Simulation summary

Task: estimate the HSE06 result for the S-B pair (S_Si–B_Si) in diamond cubic silicon (charge 0, spin 1/2, about C3v symmetry, nucleus: Si with 4 Si at 2.36 Å, 9.33 Å from the atom with the most spin, mean of 3 alike) (remark: probably depends on the cell's size; rough, as it's sensitive to the k-mesh; the isotropic part lacks core polarization).
Answer: weakest principal silicon-29 hyperfine coupling -16.6 MHz, middle principal silicon-29 HFC value by magnitude -16.9 MHz and ²⁹Si HF tensor principal value Aii (largest in magnitude) -17.2 MHz

Q: What does optB88-vdW//rev-vdW-DF2 give for Mo(NH2)F2 adsorbed on Mo/N-terminated β-Mo2N(001) (remark: the same calculation in rev-vdW-DF2 missed its lab check)?
A: The formation energy (reference phases: Mo(s), HF(g), NH3(g), H2(g)) is -3.41 eV.